First-principles data

We ran rev-vdW-DF2//r2SCAN+rVV10 on the etch reaction MgCl2(s) + CF3COOH(g) → MgCl(CF3COO)(g) + HCl(g) of MgCl2 (bulk) in R-3m (remark: only r2SCAN+rVV10 has a lab check's verdict) and found that its overall reaction energy per atom removed is 2.19 eV.

We ran RPBE//r2SCAN+rVV10 on the etch reaction ZnO(s) + 2 HCl(g) + PMe3(g) → ZnCl2(PMe3)(g) + H2O(g) of bulk ZnO in P63mc (remark: only r2SCAN+rVV10 has a lab check's verdict) and found that its overall reaction energy per atom removed is -1.58 eV.

We ran rev-vdW-DF2//r2SCAN+rVV10 on the reaction Zr* + 4 F* + 2 SiCl4(g) → ZrF2Cl2(g) + 2 SiFCl3(g) at the added Zr atom (originally bonded to 6 F) on β-ZrF4(100) with one added ZrF4 unit (1.54 nm² cell) (remark: r2SCAN+rVV10 missed its lab check on which materials etch) and found that its overall reaction energy per atom removed is 0.84 eV.

When the reaction Hf* + 4 Cl* + Hdmae(g) → Hf vacancy + HfCl3(dmae)(g) + HCl(g) (dmae = 2-dimethylaminoethoxide) at a top Hf atom (originally bonded to 4 O and 3 Cl) on chlorinated m-HfO2(-111) with 9.2 Cl/nm² (1.31 nm² supercell) is calculated with RPBE//r2SCAN+rVV10 (remark: r2SCAN+rVV10 missed its lab check on which materials etch; includes the strain of a crowded layer; may include a rearrangement of the surface), the overall reaction energy per atom removed is -2.47 eV.